{"formula": "w-AlN", "case": "Ca atom occupying an Al lattice site complexed with a S atom occupying a N lattice site (Ca(Al)–S(N)), ground-state configuration in each charge state", "xc": "HSE06", "remark": "not checked against measurements", "Ω_rel for q = +1 with EF at the valence-band maximum [Å^3]": 23.6, "relaxation volume at charge +1, Fermi level at the bottom of the conduction band [Å^3]": 30.6, "strain derivative of the defect formation energy, dE_f/dε, for biaxial tension in the (001) plane, q = +1, EF at the VBM [meV/%]": -440, "dE_f/dε for uniaxial stress ∥ [100] (ε > 0 in tension, q = +1, EF = E_VBM, min. over orientations) [meV/%]": -159, "formation energy change per unit tensile strain under [100] uniaxial stress, highest value over orientations, q = +1, EF at the valence band maximum [meV/%]": -150}
{"formula": "amorphous In-Ga-Zn-O (In:Ga:Zn = 1:2:1)", "case": "O atom (neighbours Ga at 1.81 Å (which has 4 O), Zn at 1.95 Å (4 O), In at 2.19 Å (6 O)), undefected host, quenched structure no. 7, broadening width 1 eV, energies corrected to reproduce the experimental peak in ZnO", "xc": "LAK with a full core hole on r2SCAN geometries", "remark": "such values missed their lab check; a learned potential made the glass", "O K-edge XANES onset energy at σ = 0.25 Mb [eV]": 532.13, "spectral centroid Ec of the oxygen K-edge absorption in the range 528 to 548 eV [eV]": 538.33, "energy of the 1st of 4 peaks in the oxygen K-edge X-ray absorption spectrum [eV]": 533.8, "hν at the 2nd of 4 O K-edge absorption maxima [eV]": 537.6, "hν at O K-edge XAS peak 3 of 4 [eV]": 542.7, "O K-edge XANES peak energy (peak 4 of 4) [eV]": 545.0}
{"formula": "gas-phase dissociation SeCl(NEt2)⁺ → SeCl⁺ + NEt2", "xc": "ωB97M-V//ωB97X-D3(BJ)", "remark": "not checked against measurements; the ion is at best metastable", "dissociation energy at 0 K [eV]": 3.65}
{"formula": "CH2NHC(a) → CHNHC(a) + H(a) on CoSi2(110)-Co/Si", "xc": "harmonic transition-state theory on RPBE//rev-vdW-DF2", "log₁₀ of the forward rate constant kf (s⁻¹) at 200 °C": 6.8, "log₁₀ of the forward rate constant kf (s⁻¹) at 300 °C": 7.9, "log₁₀ of the forward rate constant kf (s⁻¹) at 400 °C": 8.7, "log10 kb (s⁻¹ per site, unit coverages) at 300 °C": 8.8}
{"formula": "heterobilayer with PtSe2 on top of polar CuGaP2Se6", "case": "cells: √3×√3 on 1×1, rotation: 30°, strained to fit: polar layer, its dipole: away from PtSe2, its contact side: without Cu", "xc": "optB86b-vdW", "remark": "not checked against measurements", "energy of the valence band top measured from the vacuum level above [eV]": -5.737, "E_CBM − E_vac (top side) [eV]": -5.229}
{"formula": "bare α-quartz SiO2(0001), closed by siloxane bridges", "case": "band of the antisymmetric C-H stretch of CH3 bonded to Si (6 modes per cell) at the reacting site after the step SiMe3(NMe2) → SiMe3* + NMe2*, 1.4 nm² cell", "xc": "PBEsol", "remark": "such values missed their lab check in r2SCAN+rVV10; the product may have lower forms", "intensity-weighted average harmonic wavenumber [cm⁻¹]": 3044}
{"formula": "O vacancy with 2 added H atoms near the amorphous La2O3/amorphous SiO2 interface", "case": "1.8 angstroms inside the La2O3 (amorphous) from interface 1", "xc": "HISS", "remark": "one site in one model; includes a wider rearrangement of the stack; the same calculation in HSE06 missed its lab check", "(+2/0) charge transition level above the VBM of amorphous La2O3 [eV]": 3.86}
{"formula": "amorphous In-Ga-Zn-O (In:Ga:Zn = 3:1:1)", "case": "Zn atom (bonded to 5 O; to 4 O without the defect; 3.97 Å from the defect) at interstitial H (charge -1; as H on metal; nearest metals Zn at 1.6 Å, Ga at 1.8 Å, In at 3.1 Å, In at 3.3 Å and In at 3.3 Å)", "xc": "r²SCAN", "remark": "not checked against measurements; a learned potential made the glass; usually not the lowest form at this charge; without the cell's charged background, about 0.2 eV higher per unit of positive charge; with the core hole its sign may differ", "initial-state Zn 1s binding energy relative to the average for zinc in the defect-free film [eV]": -0.19, "change in the atom's initial-state Zn 1s binding energy on introducing the defect [eV]": 0.10}
{"formula": "rutile TiO2", "case": "Ga atom occupying a Ti lattice site complexed with an interstitial H atom (Ga(Ti)–H(i)), charge 0, atom: O with 1 H at 0.98 Å, 1 Ga at 2.03 Å and 2 Ti at 2.13 to 2.14 Å, 1.0 Å from the defect", "xc": "r2SCAN ΔSCF", "remark": "such values missed their lab check", "O 1s core-level shift relative to the perfect crystal [eV]": 1.77, "initial-state contribution to the O 1s core-level shift relative to the perfect crystal [eV]": 0.77, "screening contribution to the O 1s binding-energy shift with respect to the pristine crystal [eV]": 1.00}
{"formula": "La2Si2O7 (amorphous)", "case": "reaction Si-O + NH3 → Si-NH2 + H-O of one molecule with one Si-O bond, at a representative 1.61 Å Si–O bond, with the attacked Si coordinated by 4 O, and the leaving O by 1 Si and 2 La at 95° and 139° to that bond", "xc": "r2SCAN on r2SCAN+rVV10 geometries", "remark": "not checked against measurements; a learned potential made the glass; other bonds change too; the search is unsure in glasses with a metal", "reactant complex energy with respect to the isolated molecule and the empty glass [eV]": 0.38}
{"formula": "(110)-oriented Si with an otherwise H-saturated surface", "case": "reaction PH2* + H* → PH* + H2(g) (elimination from an adsorbed fragment; the group's H leaves with the other site's H) at two bonded surface atoms (Ge-PH2 and Ge-H), lateral cell size 1.25 nm²", "xc": "RPBE//r2SCAN+rVV10", "remark": "not checked against measurements", "reaction barrier [eV]": 1.89, "effective barrier with desorption included (largest climb from any state to a later one along the reaction path) [eV]": 1.89}
{"formula": "hydroxylated m-HfO2(-111) (2.3 terminal OH and 2.3 μ-OH per nm²)", "case": "band of the bend of CH bonded to two C and Ru (mixed with the C-C stretch of CH bonded to two C and Ru; the 4th highest in wavenumber of 6 such; 2 modes per cell) at the reacting site after the step O-H* + RuCp2 → O-Ru(C5H5)* + CpH, A_cell = 1.3 nm²", "xc": "PBEsol", "remark": "not checked against measurements; the product may have lower forms", "out-of-plane IR intensity per cell [km/mol]": 0.7}